DFT results

formula & symmetry & method & formation energy [eV/atom] \\
\hline
AgHg2AlTe4 & I-42m & r2SCAN+rVV10 & -0.28 \\